Computed values

Compound & Space group & System & experiment & Theory & Result \\
\hline
Sc$_{4}$SiSe$_{3}$ & Cmmm, #65 & - & - & DFT-r2SCAN & ρ$_{calc}$ 4.499 g/cm³; average nearest-neighbor distance 2.685 Å; lattice parameter a 7.784 Å; b-axis length 10.96 Å; lattice constant c 3.849 Å; average distance from the Si site to its 6 nearest neighbors 2.646 Å \\
ZrHfSiGe & Pmmm, #47 & - & - & DFT-r2SCAN & ρ$_{calc}$ 8.322 g/cm³; average nearest-neighbor distance 2.724 Å; lattice parameter a 3.782 Å; b-axis length 3.922 Å; lattice constant c 4.984 Å; average distance from the Hf site to its 12 nearest neighbors 3.008 Å \\
HgRu$_{2}$P & Cmcm, #63 & - & - & DFT-r2SCAN & ρ$_{calc}$ 11.52 g/cm³; average nearest-neighbor distance 2.440 Å; lattice parameter a 3.091 Å; b-axis length 13.44 Å; lattice constant c 6.020 Å; average distance from the Hg site to its 13 nearest neighbors 3.037 Å \\
Rb$_{2}$Li$_{2}$SeTe & P4mm, #99 & - & - & DFT-HSE06 & ρ$_{calc}$ 3.669 g/cm³; average nearest-neighbor distance 3.008 Å; lattice parameter a 4.774 Å; lattice constant c 7.772 Å; Rb-site bond distance averaged over the first neighbor shell 3.711 Å \\
titanium diselenide (TiSe$_{2}$) & P6$_{3}$/mmc, #194 & - & TiSe2 (hexagonal, P-3m1): density 5.26 g/cm³ & r2SCAN+D3(BJ) & ρ$_{calc}$ 5.145 g/cm³; average nearest-neighbor distance 2.567 Å; lattice parameter a 3.483 Å; lattice constant c 12.65 Å; average distance from the Se site to its 3 nearest neighbors 2.567 Å \\
Sn2NbSe2Te4 & P3m1 & - & - & r2SCAN+D3(BJ) & ρ$_{calc}$ 6.473 g/cm³; average nearest-neighbor distance 2.821 Å; lattice parameter a 3.875 Å; lattice constant c 19.70 Å; average distance from the Sn site to its 6 nearest neighbors 2.816 Å \\
BeHg3S4 & P-43m & - & - & DFT-HSE06 & ρ$_{calc}$ 6.821 g/cm³; average nearest-neighbor distance 2.300 Å; lattice parameter a 5.645 Å; average distance from the Hg site to its 4 nearest neighbors 2.560 Å \\
Au$_{4}$Ga$_{4}$TeSe$_{7}$ & Pm, #6 & - & - & DFT-PBEsol & ρ$_{calc}$ 6.869 g/cm³; average nearest-neighbor distance 2.432 Å; lattice parameter a 7.639 Å; b-axis length 7.979 Å; lattice constant c 7.854 Å; cell angle beta (conventional cell) 118.1 ° \\
ScBiSe$_{3}$ & P-1, #2 & - & - & DFT-r2SCAN & ρ$_{calc}$ 5.778 g/cm³; average nearest-neighbor distance 2.713 Å; lattice parameter a 8.022 Å; b-axis length 8.140 Å; lattice constant c 10.79 Å; Se-site bond distance averaged over the first neighbor shell 2.856 Å \\
BeGa$_{2}$SiN$_{4}$ & I-42m, #121 & - & - & DFT-r2SCAN & ρ$_{calc}$ 4.902 g/cm³; average nearest-neighbor distance 1.810 Å; lattice parameter a 4.282 Å; lattice constant c 8.594 Å; average distance from the Ga site to its 4 nearest neighbors 1.928 Å \\
BiH3 & Ama2 & - & - & rev-vdW-DF2 & ρ$_{calc}$ 4.848 g/cm³; average nearest-neighbor distance 1.837 Å; lattice constant c 5.153 Å; average distance from the Bi site to its 3 nearest neighbors 1.837 Å \\
Ta2Co3Al & P4/mmm & - & - & DFT-r2SCAN & ρ$_{calc}$ 12.04 g/cm³; average nearest-neighbor distance 2.552 Å; lattice parameter a 2.792 Å; lattice constant c 10.01 Å; average distance from the Ta site to its 14 nearest neighbors 2.800 Å \\
RhPdIn$_{2}$ & P4/mmm, #123 & P4/mmm order with 67% unlike pairs & - & DFT-r2SCAN & ρ$_{calc}$ 10.75 g/cm³; average nearest-neighbor distance 2.800 Å; lattice parameter a 6.280 Å; lattice constant c 6.874 Å \\
Ba$_{2}$SrCaSe$_{3}$S & P1, #1 & - & - & DFT-HSE06 & ρ$_{calc}$ 4.420 g/cm³; average nearest-neighbor distance 3.088 Å; lattice parameter a 8.926 Å; b-axis length 8.927 Å; lattice constant c 8.941 Å \\
PuRh$_{3}$ & Pm-3m, #221 & +1% biaxial strain in the (110) plane & - & DFT-r2SCAN & ρ$_{calc}$ 14.53 g/cm³; average nearest-neighbor distance 2.780 Å; shortest Pu–X distance (X in the first shell) 2.780 Å; longest Pu bond length in the first coordination shell 2.835 Å; out-of-plane strain ε$_{⊥}$ for the (110) orientation -0.942 % \\
Cs2PbBr4 & C2/m & - & - & DFT-HSE06 & ρ$_{calc}$ 4.528 g/cm³; average nearest-neighbor distance 3.228 Å; lattice parameter a 14.43 Å; b-axis length 4.649 Å; lattice constant c 9.600 Å; cell angle beta (conventional cell) 115.4 ° \\